a shorted capacitor of polar (Pca21) ZrO2 (001) between O-ended RuO2(100) electrodes (8 cation planes thick, rutile RuO2 strained to fit the film, abrupt single-domain model, polarization counted from cubic fluorite, polarity named as it started, planes counted from the interface that the polarization points away from) was studied in r2SCAN+rVV10 (remark: not checked against measurements; the film's middle turned into the tetragonal phase; an electrode reconstructed), where its N(EF) in cation plane 1 equals 0.036 per eV per cation, its N(EF) in cation plane 2 equals 0.0019 per eV per cation, its N(EF) in cation plane 3 equals 0.00017 per eV per cation, its N(EF) in cation plane 4 equals 1.9e-05 per eV per cation, its N(EF) in cation plane 5 equals 2.2e-05 per eV per cation and its N(EF) in cation plane 6 equals 0.00021 per eV per cation.
(001)-oriented o-HfO2 (Pca2_1) between two shorted SrVO3(001) electrodes terminated by SrO planes (8 cation planes thick, cubic perovskite SrVO3 strained to fit the film, abrupt single-domain model, polarization counted from cubic fluorite, planes counted from the interface that the polarization points away from) was studied in r2SCAN+rVV10 (remark: not checked against measurements; the electrode is strained by up to 7.2%), where its N(EF) in cation plane 1 equals 0.0021 per eV per cation, its N(EF) in cation plane 2 equals 6.9e-05 per eV per cation, its N(EF) in cation plane 3 equals 3.9e-06 per eV per cation, its N(EF) in cation plane 4 equals 5.5e-07 per eV per cation, its N(EF) in cation plane 5 equals 3e-06 per eV per cation and its N(EF) in cation plane 6 equals 3.8e-05 per eV per cation.